Simulation summary

At the optB86b-vdW level, the (0001) surface of Nb4W3 (space group R-3m) (19.4 Å film) (remark: doubtful) shows a N(E) within ~0.2 eV of EF of 0.710 states/eV per atom. At the EV93 level, a slab cut parallel to the (110) plane of Ta₃Pt₄ (ca. 7 Å thick, outermost tantalum exchanged for titanium) shows a N(E) within ~0.2 eV of EF of 0.576 states/eV per atom. At the rVV10 level, a sheet of Sc4C2F3 (space group P-3m1) (2 layers) shows a N(E) within ~0.2 eV of EF of 0.361 states/eV per atom. At the GGA-PBEsol level, the Ti₃In (001) surface (space group Pmmn) (10.5 Å slab) shows a N(E) within ~0.2 eV of EF of 1.131 states/eV per atom.